Computed values

Crystal  Symmetry  System  Method  Computed bandgap energy [eV]
VNiC  P-62m, No. 189  constrained to the TiNiC lattice  HSE06  0.0
RbLiZnSe2  I-4m2  -  HSE06  2.9